Calculated properties

Calculations on MnNi7 (space group Cmmm) with r2SCAN yield a density of states N(E) averaged over approximately E_F ± 0.2 eV of 0.816 states/eV per atom, a spin polarization near the Fermi level of -65.51 % and a maximum site-projected spin moment of 3.534 μB.